[LC-ωPBE] SrTaNO2 in Pmc21: strong-absorption onset (α = 10 μm⁻¹) = 7.750 eV, optical reflectance for 589 nm light = 10.50 %, real refractive index (589 nm) = 1.959, imaginary refractive index (589 nm) = 0.000, real refractive index (193 nm) = 2.195, imaginary refractive index (193 nm) = 0.000